Calculated properties

InGa$_2$F$_9$ [P321]; DFT-r2SCAN; largest Pockels coefficient 0.38 pm/V; largest n3r 1.28 pm/V; largest n3r over the permittivity along the field 0.23 pm/V
Ag₂AlSbS₄ [P1, no. 1]; DFT-r2SCAN (remark: signs depend on the cell's orientation); piezoelectric strain coefficient (d31) 14.4 pC/N; piezoelectric strain coefficient (d32) -15.4 pC/N; piezoelectric strain coefficient (d33) -6.1 pC/N; piezoelectric strain coefficient (d34) -19.3 pC/N; piezoelectric strain coefficient (d35) -40.7 pC/N; piezoelectric strain coefficient (d36) -17.8 pC/N